First-principles data

the O-transfer channel of the gas-phase MoOCl3 + CO reaction leading to MoCl3 + CO2 was studied in r²SCAN-D4//ωB97X-D3(BJ) (remark: the same calculation in ωB97M-V missed its lab check on transition metals' reaction enthalpies), where its reaction enthalpy at 298 K equals 38.2 kJ/mol.

Within r²SCAN-D4//ωB97X-D3(BJ), the gas-phase reaction MoOF4 + Si(NH2)(OSiH3)3 → Mo(NHSi(OSiH3)3)(OH)F4 (second reactant: a molecular model of an amino group on oxide; surface modeled: silicon oxynitride) (remark: not checked against measurements) is found to have a reaction enthalpy at 298 K of 30.9 kJ/mol.

the gas-phase reaction Rh(acac)(cod) → Rh(acac) + cod (acac: acetylacetonate, cod: 1,5-cyclooctadiene) was studied in r²SCAN-D4//PBE0-D3(BJ) (remark: not checked against measurements; a ground state's spin is unsure), where its reaction enthalpy at 298 K equals 398.7 kJ/mol.

the gas-phase reaction AsH2(iBu) → AsH3 + Me2C=CH2 was studied in r²SCAN-D4//PBE0-D3(BJ) (remark: not checked against measurements), where its reaction enthalpy at 298 K equals 74.4 kJ/mol.

Within RPBE//PBE0-D3(BJ), the gas-phase reaction SiH(CH3)3 → SiH(CH3)2 + CH3 (remark: not checked against measurements) is found to have a reaction enthalpy at 298 K of 336.9 kJ/mol.

the vapor-phase reaction of the amidinate Ir(Me-amd)(CO)2 with SiH4 yielding IrH(Me-amd)(SiH3)(CO)2 (Me-amd: N,N'-dimethylacetamidinate) was studied in PW6B95-D3(BJ)//ωB97X-D3(BJ) (remark: the same calculation in ωB97M-V missed its lab check on transition metals' reaction enthalpies), where its reaction enthalpy at 298 K equals -43.5 kJ/mol.

Within PBE0-D3(BJ), the gas-phase reaction As(OEt)3 + NH3 → As(NH2)(OEt)2 + EtOH (remark: not checked against measurements) is found to have a reaction enthalpy at 298 K of 25.1 kJ/mol and a reaction entropy at 298 K and 1 bar of 21 J/(mol K).

Within ωB97M-V//PBE0-D3(BJ), the gas-phase reaction AlF3 + H2S → AlF2(SH) + HF (remark: not checked against measurements) is found to have a reaction enthalpy at 298 K of 63.5 kJ/mol, a Gibbs energy of reaction at 298 K and 1 bar of 62 kJ/mol, a Gibbs energy of reaction at 500 K and 1 bar of 60 kJ/mol and a Gibbs energy of reaction at 700 K and 1 bar of 58 kJ/mol.

Within ωB97M-V//ωB97X-D3(BJ), the gas-phase silylation NiCl2 + Si2H6 → Ni(SiH3)Cl + SiH3Cl (remark: not checked against measurements) is found to have a reaction enthalpy at 298 K of 30.3 kJ/mol, a Gibbs energy of reaction at 100 °C and 1 bar of 19.7 kJ/mol, a Gibbs energy of reaction at 200 °C and 1 bar of 17.1 kJ/mol, a Gibbs energy of reaction at 300 °C and 1 bar of 14.6 kJ/mol and a Gibbs energy of reaction at 400 °C and 1 bar of 12.2 kJ/mol.

Within ωB97M-V//PBE0-D3(BJ), the gas-phase reaction CdMe2 + HF → CdMeF + CH4 (remark: not checked against measurements) is found to have a reaction enthalpy at 298 K of -86.1 kJ/mol, a Gibbs energy of reaction at 298 K and 1 bar of -84 kJ/mol, a Gibbs energy of reaction at 500 K and 1 bar of -83 kJ/mol and a Gibbs energy of reaction at 700 K and 1 bar of -82 kJ/mol.

Within CCSD(T)//ωB97X-D3(BJ), the metathesis reaction TiF4 + Si2H6 → TiHF3 + SiH3SiH2F in the gas phase (remark: not checked against measurements) is found to have a reaction enthalpy at 298 K of 77.1 kJ/mol.

Within r²SCAN-D4//PBE0-D3(BJ), the gas-phase reaction BH2Br → BBr + H2 (remark: not checked against measurements) is found to have a reaction enthalpy at 298 K of 287.8 kJ/mol.

Within r²SCAN-D4//PBE0-D3(BJ), the gas-phase reaction Rh(EtCp)(CO)2 + H2 → RhH(CO)2 + EtCpH (remark: not checked against measurements) is found to have a reaction enthalpy at 298 K of 185.4 kJ/mol.

Within PBE0-D3(BJ)//ωB97X-D3(BJ), the RuCl3 + SiCl4 abstraction channel of the gas-phase RuCl4 + SiCl3 reaction (remark: the same calculation in ωB97M-V missed its lab check on transition metals' reaction enthalpies; a ground state's spin is unsure) is found to have a reaction enthalpy at 298 K of -208.1 kJ/mol.

Within CCSD(T)//PBE0-D3(BJ), the gas-phase reaction P(OEt)3 → PH(OEt)2 + MeCHO (remark: not checked against measurements) is found to have a reaction enthalpy at 298 K of 135.3 kJ/mol.

Within r²SCAN-D4//PBE0-D3(BJ), the gas-phase reaction Al(N(CH3)2)(C2H5)2 → Al(N(CH3)2)(C2H5)(CH2) + CH3 (remark: not checked against measurements) is found to have a reaction enthalpy at 298 K of 306.9 kJ/mol.